Simulation summary

formula  symmetry  theory  net moment [μB/atom]
LiAu14Zn10In3  R3  r2SCAN meta-GGA  0.00